When the recoil ejection of GeCl from the surface of initially bare Ge(100), with buckled dimers (p(2×2)), then modified (added HCl: 3.1 per nm²) (kick along the outward normal to the group GeCl as a whole, which has 3 Ge-Ge bonds to the surface and whose Ge lies 2.03 Å below the highest atom, 1.28 nm² cell at 0 K) is calculated with r2SCAN molecular dynamics (remark: not checked against measurements), the estimated asymptotic outward kinetic energy of GeCl for an initial recoil energy of 6.964 eV is 0.38 eV and the estimated asymptotic outward kinetic energy of GeCl for an initial recoil energy of 7.439 eV is 0.88 eV. When the product complex of the gas-phase protolysis Ir(Me-amd)(CO)2 + HCl → IrCl(CO)2 + HMe-amd (singlet; HMe-amd: N,N'-dimethylacetamidine, Me-amd: N,N'-dimethylacetamidinate) is calculated with ωB97X-D3(BJ), the length of the Ir–N bond that is cleaved in the reaction is 2.10 Å, the Ir-N Mayer bond order (bond broken by the reaction) is 0.47, the length of the H–Cl bond that is cleaved in the reaction is 3.07 Å, the H-Cl Mayer bond order (bond broken by the reaction) is 0.00, the distance between the Ir and Cl atoms that become bonded in the reaction is 2.34 Å and the Mayer bond order (MBO) of the Ir–Cl bond created during the reaction is 0.74. We ran r2SCAN+rVV10 on the reaction O-H* + B(OEt)3 → O-B(OEt)2* + EtOH (first ligand exchange) on hydroxylated α-Al2O3(0001) (15.3 bridging OH nm⁻²) (calculated in a cell of 1.37 square nanometers) (remark: this method missed its lab check on barriers) and found that its ΔE‡ relative to the adsorbed reactants is 0.59 eV, its barrier height measured from the separated reactants is -0.45 eV, its activation barrier for the reverse reaction, starting from the adsorbed products is 0.62 eV and its overall barrier Eb (biggest climb from any state to a downstream state, up to and including desorption) is 0.85 eV. We ran RPBE//r2SCAN+rVV10 on the ligand transfer F* + AlCl(CH3)2 → Cl* + AlF(CH3)2, which hands Cl to a top Ni atom (originally bonded to 5 F) on (110) surface of NiF2 (simulation cell with a 1.20 nm² cross-section parallel to the surface) (remark: r2SCAN+rVV10 missed its lab check on barriers; no saddle was found; the ligand ends on another atom) and found that its reaction barrier with respect to the adsorbed reactant is 0.13 eV. We ran rev-vdW-DF2 on the reaction cyclo[CH2CH2CH2CH2CH]* → cyclo[CH2CH2CH2CHCH]* + H* on Al-terminated D023-ZrAl3(110) (remark: this method missed its lab check) and found that its forward activation barrier from the adsorbed reactant is 0.98 eV. We ran r2SCAN on an In atom (bonded to 5 O; 3.75 Å from the defect) at interstitial H (charge +1; as a hydroxyl; nearest metals In at 2.6 Å, In at 2.6 Å, Zn at 2.7 Å, In at 2.8 Å and In at 3.3 Å) in amorphous 10:1:1 indium-gallium-zinc oxide (remark: not checked against measurements; a learned potential made the glass; without the cell's charged background, about 0.2 eV higher per unit of positive charge; with the core hole its sign may differ) and found that its initial-state In 1s core-level shift (CLS) from the mean In binding energy in the defect-free film is 0.12 eV and its defect-induced initial-state shift in the In 1s binding energy of the same atom is 0.07 eV. We ran r2SCAN on an In atom (with a share of the trapped electrons; neighbours O at 2.08, 2.10, 2.12 and 2.22 Å; nearest metal In at 2.99 Å; 1.99 Å from the defect) at an O vacancy with one H 2.5 Å away (charge -1; as H on metal; the missing O was bonded to 4 In; the metals nearest to the vacant site are In at 1.9 Å, In at 2.0 Å, In at 2.0 Å, In at 2.4 Å and In at 3.7 Å) in amorphous 4:1:1 indium-gallium-zinc oxide (remark: not checked against measurements; a learned potential made the glass; the structure isn't a minimum in HSE06; it may ionize in a larger cell; metals trap two of the electrons, and in HSE06 such forms are almost never as stable as charge +1; includes a lasting rearrangement of the glass; without the cell's charged background, about 0.2 eV higher per unit of positive charge; with the core hole its sign may differ) and found that its initial-state In 1s core-level shift (CLS) from the mean In binding energy in the defect-free film is 0.20 eV and its defect-induced initial-state shift in the In 1s binding energy of the same atom is 0.34 eV. When an I atom (bonded to Al; accepting an H bond from O; one of 3 alike) of intact adsorbed AlI3 on α-cristobalite SiO2(101) with 4.9 Q³ silanols/nm² (θ = 0.61 nm⁻²) is calculated with PBEsol ΔSCF on r2SCAN+rVV10 geometries (remark: not checked against measurements), the I 3d5/2 core-level shift (CLS) from the line of I bound to Al in gas-phase AlI3 is -0.91 eV.